With HSE06, we obtain for the Vac_O–Vac_O complex in ordered Hf0.5Zr0.5O2 (space group Pc) (first O site with 2 Hf and 2 Zr neighbours (average 2.19 Å), second O site with 2 Hf and 2 Zr neighbours (average 2.19 Å), total moment 1 μB in the -1 charge state and 0 μB in the -2 state, -2 state in a metastable structure) (remark: one charge is never the lowest (negative U)) a (1-/2-) charge transition level above the VBM of 5.16 eV and a (1-/2-) charge transition level below the CBM of 0.46 eV.
Calculations on Si_W+V_S defect complex in free-standing 2H-WS2 single layer with r2SCAN+rVV10 (remark: such values missed their lab check) yield a (1-/2-) charge transition level above the VBM of 2.50 eV, a (1-/2-) charge transition level below the CBM of -0.53 eV and an ε(-1/-2) − E_vac of -3.45 eV.
Calculations on a Cr_Al center in ordered In0.25Al0.75As (space group P-43m) (atomically ordered alloy) with r2SCAN with HSE06 band edges (remark: less sure for a partly filled d or f shell; a charge may not be stable; this method missed its lab check) yield a (1-/2-) charge transition level above the VBM of 1.96 eV and a (1-/2-) charge transition level below the CBM of 0.19 eV.
With r2SCAN+rVV10 on r2SCAN geometries, we obtain for Au_i in amorphous InGaZnO4 (most stable site in each amorphous cell, cell-averaged) (remark: not checked against measurements; a learned potential made the glass) a (3+/1+) charge transition level above the VBM of 0.21 eV.